First-principles data

Task: estimate the r²SCAN molecular dynamics result for one impact of a neutral 25 eV Cl atom on Cl-terminated Si(100)-(2×1) (one Cl per dimer atom) (incident along the normal, on a line that passes 1.91 Å from Si 1.2 Å below the top and 0.14 Å from Si 2.5 Å below the top, slab at 0 K, depths below the host's highest atom, negative above it) (remark: one trajectory, not a mean).
Answer: net potential-energy increase ΔE$_p$ after 0.8 fs -0.28 eV, net potential-energy increase ΔE$_p$ after 6.1 fs -0.25 eV, net potential-energy increase ΔE$_p$ after 11.5 fs 0.01 eV, net potential-energy increase ΔE$_p$ after 16.9 fs 0.42 eV, net potential-energy increase ΔE$_p$ after 22.4 fs 0.64 eV and net potential-energy increase ΔE$_p$ after 27.9 fs 0.36 eV

Q: What does LDA on rescaled PBEsol geometries give for the step along [010] on the (100) surface of Pt (Fm-3m) (unreconstructed, one layer high, from the vicinal (701) surface with terraces 13.7 Å wide) (remark: rough, as it depends on the slab's thickness; such dipoles came out smaller than the few measured ones)?
A: The dipole moment per step-edge period μ$_{step}$ (positive for a work function decrease) is 0.148 D.

Task: estimate the r²SCAN result for W at the Al position in w-aluminium nitride (net spin 0 μB at charge +3 and 1 μB at charge +2).
Answer: ΔQ (+3/+2) 1.41 amu^½ Å and largest atom displacement on changing charge state, +3/+2 0.08 angstrom

Q: What does LAK on r²SCAN geometries give for an O atom (bonded to 2 Ga and 1 Zn; to 1 Ga and 2 Zn without the defect; 2.76 Å from the defect) at interstitial H (charge -1; as H on metal; nearest metals Ga at 1.6 Å, Zn at 1.9 Å, Zn at 3.1 Å, In at 3.2 Å and In at 3.3 Å) in amorphous 2:1:3 indium-gallium-zinc oxide (remark: such values missed their lab check; a learned potential made the glass; usually not the lowest form at this charge; includes a lasting rearrangement of the glass)?
A: The ¹⁷O quadrupole coupling C_Q (eQV_zz/h) is 5.13 MHz.

Task: estimate the r²SCAN with half a core hole result for an O atom (neighbours Ga at 1.86 Å (which has 4 O), Ga at 1.87 Å (4 O), Ga at 1.92 Å (4 O); 2.36 Å from the defect) at an O vacancy (charge 0; the missing O was bonded to 3 Ga; nearest metals Ga at 1.6 Å, Ga at 1.8 Å, Ga at 2.1 Å, Ga at 3.1 Å and Ga at 3.3 Å) in glassy Ga$_2$O$_3$ (1 eV broadening, energy scale calibrated to ZnO's measured peak) (remark: not checked against measurements; a learned potential made the glass).
Answer: absolute height of the 1st of 6 peaks in the oxygen K-edge absorption spectrum 0.84 Mb, σ$_{peak}$ (O K-edge, 2nd of 6 peaks) 0.75 Mb, photoabsorption cross-section σ at the 3rd of 6 O K-edge peaks 1.07 Mb, maximum cross-section of the 4th of 6 peaks in the O K-edge absorption spectrum 0.90 Mb, maximum cross-section of the 5th of 6 peaks in the O K-edge absorption spectrum 0.66 Mb and maximum cross-section of the 6th of 6 peaks in the O K-edge absorption spectrum 0.65 Mb

Q: What does HSE06 ΔSCF on r²SCAN+rVV10 geometries give for an F atom (in HF, which has no bond to the surface; bonded to H; donating an H bond to F) of reacted F2 (split into HF (with H from the slab, with no bond to the surface) and F (on Ge)) on H-terminated Ge(100)-(2×1) (one H per dimer atom) (coverage 0.78 per nm²) (remark: not checked against measurements; other products may be lower)?
A: The chemical shift ΔE$_b$ of the fluorine 1s binding energy relative to fluorine bonded to fluorine in F$_2$ vapour is -6.14 eV.

Q: What does HSE give for Si on Ga's site next to Si on Ga's site in zinc-blende GaP (F-43m) (charge +1, spin 1/2, about C2v symmetry, nucleus: Ga with 4 P at 2.36 to 2.37 Å, 6.69 Å from the atom with the most spin, mean of 2 alike)?
A: The N↑ − N↓ in the atom's Voronoi cell is 0.001 electrons and the s contribution to the site's PAW-sphere spin magnetisation is 0.001 electrons.

Q: What does r²SCAN give for the complex formed by Ti at the Si position and P at the C position in 4H-carborundum (P6$_3$mc) (4H polytype, charge +1, on the C site with 4 Si at 1.89 Å and the Si site with 4 C at 1.88 to 1.89 Å, atom: C with 3 Si at 1.85 to 1.88 Å and 1 Ti at 1.98 Å, 2.0 Å from the defect)?
A: The C Bader charge q (ground state) is -2.47 e and the shift in the QTAIM atomic charge of C from its value in the defect-free crystal is 0.26 e.

Task: estimate the RPBE result for an isolated Co adatom at a close-packed step edge of V(110) (remark: the same calculation in r2SCAN+rVV10 missed its lab check on barriers; the adatom is metastable, as it's lower once it enters or rearranges the surface; functionals disagree on its spin).
Answer: upper-terrace surface diffusion activation energy, hop mechanism 0.313 eV, barrier to adatom hopping along the ascending step edge, on the lower terrace side 0.318 eV, Ehrlich–Schwoebel barrier for hopping (step-descent saddle energy minus terrace saddle energy) 1.092 eV and Schwoebel barrier for exchange at the step edge (descent saddle less terrace saddle) 0.150 eV

Task: estimate the HSE06 ΔSCF on r²SCAN+rVV10 geometries result for a C atom (in C4H10AlO4; bonded to H, O and 2 C) of the adsorbed product of the step O-AlMe(OiPr)* + O3 → O-Al(OiPr)(OOOMe)* (earlier: AlMe2(OiPr) monomer binds at O-H and loses Me as CH4) on hydroxylated α-Al$_2$O$_3$ (0001) facet with bridge-bonded OH at a surface concentration of 15.3/nm² (coverage 0.73 per nm²) (remark: not checked against measurements; the product may have lower forms).
Answer: C 1s binding energy shift relative to C bonded to H, O and 2 C in gas-phase AlMe2(OiPr) -1.74 eV

Q: What does r²SCAN on r²SCAN+rVV10 geometries give for the reaction Sn-O + H2 → Sn-H + H-O of one molecule with one Sn-O bond in ZnSnO$_3$ with an amorphous structure (at one 2 Å bond picked as typical, with the attacked Sn bonded to 5 O, and the leaving O to 2 Sn and 1 Zn at angles of 126° and 132° to the bond) (remark: the same calculation in r2SCAN+rVV10 missed its lab check on reaction energies; a learned potential made the glass; the search is unsure in glasses with a metal; reducing the cations instead may be far more favourable; the attacked bond doesn't fully break)?
A: The energy change on reaction, starting from the free gas and the gas-free glass (negative when favoured) is 1.11 eV.

Q: What does r²SCAN give for wurtzite ZnO co-doped with Na (4.17% of cation sites) and Y (4.17% of cation sites) (stress-free, one quasi-random Zn44Na2Y2O48 cell, lowest unconstrained path found for polarization reversal in 48 formula units) (remark: not checked against measurements)?
A: The transition-state energy for polarization switching, relative to the initial polar state is 54.5 meV per formula unit.